First-principles data

Q: What does HSE06 give for the ordered In0.6Al0.4As0.2Sb0.8(100) surface (C2, no. 5) (thickness t = 14.9 Å)?
A: The calculated electronic band gap is 1.21 eV.

Q: What does HSE06 give for V3KRb2Cl18 (Imm2, no. 44) (remark: doubtful: it includes the strain energy of another functional's geometry)?
A: The mixing energy relative to KVCl6 and RbVCl6 in the F-43m structure is 0.198 meV per atom.

Task: estimate the r²SCAN result for Pb substituting for Sn in Pd2AuSnSb (P3m1) (1 in 6).
Answer: cell length a 4.507 Å, c lattice constant 5.681 Å, average of the 6 shortest interatomic distances from the doping site 2.815 Å and relative variation of the volume per atom 0.767 %

Task: estimate the HSE12s result for a neutral V_Sb center (5-fold site) in InIr4Sr2Sb3 (P-4m2, no. 115) (periodic cell with 40 atoms).
Answer: electronic density of states near the Fermi level (within about 0.4 eV) 0.430 states/eV per atom

When KTa0.5Nb0.5O3 (alloy) is measured, the band gap is 3.6 eV.
Task: estimate the DSH result for ordered KTa0.5Nb0.5O3 (Cm, no. 8).
Answer: calculated widest gap in the density of states around EF 4.484 eV and calculated gap between the highest occupied and lowest unoccupied levels 4.484 eV

Q: What does r²SCAN give for Cd7ZnS8 (Imm2)?
A: The cell length a is 7.724 Å, the unit-cell parameter b is 10.75 Å and the c lattice constant is 7.738 Å.

Q: What does HSE06+D3 give for an ultrathin sheet of ordered MoS0.5Se0.5Te (C2/m, no. 12) (2L)?
A: The calculated electronic band gap is 1.08 eV.

Task: estimate the HSE06 result for a neutral Mo vacancy in Ta2W2MoN5 (P-6m2) (40-atom cell, from the pure elements) (remark: doubtful: it includes the strain energy of another functional's geometry).
Answer: formation enthalpy -1.90 eV

Q: What does PBEsol give for the Cu4Ag(110) surface (P4/mmm, no. 123) (thickness t = 7.6 Å)?
A: The γ_surf is 1.58 J m-2.

Task: estimate the PBEsol result for Mo5WTiTa (P42/mmc, no. 131).
Answer: bulk modulus 256 GPa

Task: estimate the PBEsol result for a Ba_Ca center in V2CaO5 (P21/m, no. 11) (1 of 4 replaced) (remark: doubtful: it relaxed to a cell whose proportions differ from the given one's by over 8%).
Answer: calculated widest gap in the density of states around EF 2.507 eV and calculated gap between the highest occupied and lowest unoccupied levels 0.442 eV

Q: What does PET-OMat-S (machine-learned potential) give for Mo2Ta8NbTi (P-1, no. 2)?
A: The polycrystalline shear wave velocity is 1.823 km/s and the Debye temperature ΘD from the average sound velocity is 235.1 K.

Task: estimate the OFR2 result for Ru5V4Zr (P4/mmm, no. 123) (remark: doubtful: it includes the strain energy of another functional's geometry).
Answer: heat of formation -0.32 eV/atom

Task: estimate the HSE06 result for Ag2CdSnTe4 (Fmm2).
Answer: calculated electronic band gap 0.58 eV

Experimentally, undoped MoTe2 (2H, P63/mmc) has a band gap of 1.0 eV (indirect, bulk).
Task: estimate the HSE06 result for a Ti_Mo center in 2H-molybdenum ditelluride (P63/mmc, no. 194) (1 of 8 replaced).
Answer: calculated widest gap in the density of states around EF 0.655 eV and calculated gap between the highest occupied and lowest unoccupied levels 0.305 eV

Q: What does HSE06 give for a neutral V_Nb center in ordered TiTa0.5Nb0.5C2 (Pmmm, no. 47) (32-site supercell, all Δμ = 0 relative to the elemental phases) (remark: doubtful: it includes the strain energy of another functional's geometry)?
A: The formation enthalpy is 7.09 eV.

Task: estimate the HSE06+D3(BJ) result for a neutral V_Te center (site 5 of 9) in InSb5Te9 (P3m1, no. 156) (45-site supercell, all Δμ = 0 relative to the elemental phases) (remark: doubtful: it includes the strain energy of another functional's geometry).
Answer: formation enthalpy 2.06 eV

Q: What does HSE06 give for FeRu4CoAl6 (Amm2) (remark: not the ground state)?
A: The electronic density of states near the Fermi level (within about 0.4 eV) is 0.209 states/eV per atom, the spin polarization around the Fermi energy is -23.04 % and the maximum atom-resolved spin moment is 3.181 μ_B.

In the lab, ZnSe (F-43m) shows a refractive index of 2.44 (in the infrared).
Q: What does mBJ give for zinc(II) selenide (C222, no. 21)?
A: The strong-absorption edge at α = 10 × 10⁴ cm⁻¹ is 3.651 eV, the reflectivity R(λ = 589 nm) is 23.69 %, the index of refraction n for 589 nm light is 2.897, the extinction coefficient k at 589 nm is 0.014, the index of refraction n for 193 nm light is 2.018 and the extinction coefficient k at 193 nm is 2.399.

Task: estimate the PBEsol result for the Ga4HgP4Se(11-20) surface (R3m, no. 160) (thickness t = 7.8 Å).
Answer: γ_surf 0.65 J m-2

Q: What does r²SCAN give for a P_As center in AlNa3As2 (Ibam, no. 72) (1 of 16 replaced)?
A: The substitution energy is 0.04 eV.

Q: What does LDA give for Zn3MgCsP3 (Pmm2, no. 25)?
A: The harmonic mean of the directional hole effective masses is 0.377 mₑ.

Task: estimate the PBEsol result for BiLa2Mg2SbO (Cmcm, no. 63).
Answer: mean atomic volume 23.4 Å3/atom

Q: What does PET-OMat-S (machine-learned potential) give for Mg8SiSn3 (Pm-3m)?
A: The longitudinal wave speed cL in a polycrystal is 4.970 km/s, the polycrystalline shear wave velocity is 2.869 km/s and the Debye temperature ΘD from the average sound velocity is 324.1 K.